Compound	Space group	System	Theory	Largest paramagnetic-state d-shell local moment at long times [μB]	Maximum instantaneous local moment of a d shell [μB]	Quasi-particle mass in units of the bare band mass
Ti2O	P42/mnm	on the lattice of Zr2O	PBEsol+DMFT	0.293	1.641	1.442